## LiPd in P-6m2, under biaxial strain of +1.5% in the (10-10) plane
DFT (PBEsol) results
density of states N(E) averaged over approximately EF ± 0.2 eV: 0.335 states/eV per atom
Fermi velocity averaged over the Fermi surface: 7.375 10⁵ m/s
strain energy: 2.650 meV atom⁻¹
average of the two in-plane principal stresses (tension taken as positive): 2.254 GPa

## Ga3TeS2, sheet, +3% uniaxial strain in its plane, at right angles to a shortest lattice vector, other dimensions held
DFT (PBE) results
mean NN distance: 2.446 angstrom
geometric thickness (center to center of the outermost atoms): 5.300 angstrom
d_min(S–first shell): 2.393 angstrom
longest S bond length in the first coordination shell: 2.419 angstrom